Simulation summary

We ran r2SCAN meta-GGA on rhombohedral Li₃Mg₅GeSb₃ (R3m) and found that its E_f is -0.6 eV/atom.

When orthorhombic WRh₂Zn₂ (Cmmm) is calculated with r2SCAN meta-GGA, the E_f is -0.3 eV/atom.

We ran r2SCAN+rVV10 on orthorhombic Sr₂SiS₄ (Pnma) and found that its E_f is -1.8 eV/atom.

We ran r2SCAN meta-GGA on tetragonal TiNbAu₄ (P4/mmm) and found that its E_f is -0.3 eV/atom.

We ran r2SCAN meta-GGA on hexagonal Zr₅AlSn₃ (P6₃/mcm) and found that its E_f is -0.7 eV/atom.

When C10H12N2 (P21/c) is calculated with r2SCAN+rVV10, the E_f is -0.1 eV/atom.

When cubic HfTiMnCo (F-43m) is calculated with r2SCAN meta-GGA, the E_f is -0.2 eV/atom.

We ran r2SCAN meta-GGA on hexagonal CaNi₄B (P6/mmm) and found that its E_f is -0.3 eV/atom.